Calculated properties

| Compound | Symmetry | Case | Method | Result |
|---|---|---|---|---|
| HfZrCSe | R3m | +2.4% equibiaxial strain in (0001) | DFT (PBE) | theoretical band gap 0.00 eV |
| FeNiSi2 | P21 | - | DFT (PBE) | theoretical band gap 0.00 eV |
| V4AlTe8 | F-43m | - | DFT (PBE) | largest spin moment on one atom 1.743 μB |
| TiIr3O8 | C2/m | pressurized to 5 GPa | PET-OMAD-S (machine-learned potential) | volume 10.4 Å³ per atom |